Simulation summary

Task: estimate the DFT-r2SCAN result for CuCdCr4Se8 (F-43m).
Answer: log moment slope with log volume 0.55 and hydrostatic bulk modulus 74.8 GPa

Q: What does DFT-r2SCAN give for Ca₂LaGa₃ (#65)?
A: The interband ε2 (3 eV) is 10 and the interband ε2 (5 eV) is 3.7.

Task: estimate the DFT-r2SCAN result for KVO₂(SO₄)·3H₂O (#4).
Answer: electron mass (at 2° from a) 2.3 m_e, electron mass (along b) 19 m_e and electron mass (at 2° from the normal to the ab plane) 46 m_e

Q: What does GW (G0W0@r2SCAN) give for bismuth tetratitanate (#15)?
A: The computed band gap is 3.8 eV.
As measured, it has an optical gap of 3.24 eV (monoclinic, powder, UV-Vis diffuse reflectance).

Task: estimate the r2SCAN+rVV10 shifted to the HSE06 gap result for Ra₂Sr₂Sb₂O (#139).
Answer: refractive index at long wavelengths 2.76, electronic permittivity 7.62, refractive index at 589 nm 3.15, birefringence at long wavelengths 0.146, birefringence at 589 nm 0.029 and onset of direct absorption at 1 per μm 1.12 eV

Task: estimate the DFT-r2SCAN result for Cu₆MnWSe₈ (#115).
Answer: mean Bader charge (Cu) 0.41 e, mean Bader charge (Mn) 1.01 e, mean Bader charge (W) 1.26 e and mean Bader charge (Se) -0.59 e

Q: What does DFT-r2SCAN give for CoSbSe (#31)?
A: The shear modulus is 77.5 GPa, the Young's modulus is 188 GPa, the Poisson ratio is 0.22, the density is 7.74 g/cm³, the hydrostatic bulk modulus is 110 GPa and the universal anisotropy index is 0.29.
When CoSbSe (marcasite type, Pnnm) is measured, the density is 7.68 g/cm³ (298 K, X-ray density).

Task: estimate the r2SCAN+rVV10 result for BaGdAuSe₃ (#63).
Answer: nearest neighbours (Au–Se) 2.59 Å, nearest neighbours (Gd–Se) 2.90 Å and nearest neighbours (Ba–Se) 3.23 Å

Task: estimate the DFT-r2SCAN result for MnPt₅Si (#123).
Answer: elastic constant (C11) 317 GPa, elastic constant (C12) 203 GPa, elastic constant (C13) 166 GPa, elastic constant (C33) 307 GPa, elastic constant (C44) 87.1 GPa and elastic constant (C66) 132 GPa

Q: What does DFT-r2SCAN give for Y₅Ru₂In (#140)?
A: The states at the Fermi level per eV per atom of its element (Y 4d) is 0.66, the states at the Fermi level per eV per atom of its element (Ru 4d) is 0.39, the states at the Fermi level per eV per atom of its element (In 5s) is 0.023 and the states at the Fermi level per eV per atom of its element (In 5p) is 0.41.

Q: What does r2SCAN+U shifted to the HSE06 gap give for Ca₂Co(BO₃)₂ (#12)?
A: The onset of direct absorption at 1 per μm is 5.11 eV, the computed onset above band gap is 0.33 eV, the onset of direct absorption at 10 per μm is 6.36 eV, the direct absorption at 589 nm is 0.00 per μm and the efficiency of an ideal solar cell 0.5 μm thick by direct absorption is 0.0 %.

Q: What does r2SCAN+rVV10 give for C₁₉H₁₆ClNO₂ (#2)?
A: The quadrupole coupling size (Cl) is 68.8 MHz and the highest NQR line (Cl) is 34.5 MHz.